We ran RPBE on r2SCAN+rVV10 geometries on a ferroelectric Pca2_1 Hf0.5Zr0.5O2(001) film sandwiched between Ti-terminated TiN(111) electrodes under short-circuit conditions (thickness 8 cation planes, ordered alloy, rock-salt TiN strained to the film's in-plane lattice, abrupt single-domain, P relative to the cubic fluorite reference, Pt in place of the metal of the top interface's first electrode plane, P oriented toward the top interface) (remark: the same calculation in HSE06 missed its lab check; an electrode reconstructed) and found that its Schottky barrier for electrons Φ_Bn (P away from the contact) is 0.99 eV, its E_C − E_F at the interface that the polarisation points towards is 2.57 eV, its Schottky barrier for holes Φ_Bp (P away from the contact) is 3.21 eV and its Φ_p (P pointing toward the interface) is 1.63 eV. When a tetragonal PbTiO3(001) film (space group P4mm) between two short-circuited RuO2-terminated SrRuO3(001) electrodes (17 cation planes thick, PbO-terminated, cubic perovskite SrRuO3 electrodes strained to the film, abrupt single-domain model, with La replacing all outermost cations at the top interface, P pointing away from the top interface) is calculated with RPBE on r2SCAN+rVV10 geometries (remark: the same calculation in HSE06 missed its lab check; sensitive to spin; carriers spilled into the film in r2SCAN+rVV10, so barriers and fields reflect a pinned band edge, not the interface), the Schottky barrier for electrons Φ_Bn (P away from the contact) is 0.58 eV, the E_C − E_F at the interface that the polarisation points towards is -0.14 eV, the Schottky barrier for holes Φ_Bp (P away from the contact) is 1.17 eV and the Φ_p (P pointing toward the interface) is 1.89 eV.